The reaction benzaldehyde → C7H5O* + H* (by C-H scission) on bare W(110) (1.13 nm² cell) was studied in RPBE//r²SCAN+rVV10 (remark: r2SCAN+rVV10 missed its lab check on barriers; a lower path may exist), where its activation barrier (from the adsorbed state) equals 0.68 eV and its transition-state energy (relative to the separated reactants) equals -1.47 eV.
The reaction SiHCl3(g) → SiHCl2* + Cl* (dissociative adsorption) at neighbouring atoms of two dimers in one row (bare Ge and bare Ge) on otherwise H-covered Si(001) with a (2×1) reconstruction (2.36 nm² cell) was studied in r²SCAN+rVV10 (remark: this method missed its lab check on barriers), where its activation barrier (from the adsorbed state) equals 0.30 eV, its transition-state energy (relative to the separated reactants) equals -0.09 eV, its reverse barrier equals 1.82 eV and its overall barrier (largest rise from any state to a later one) equals 0.30 eV.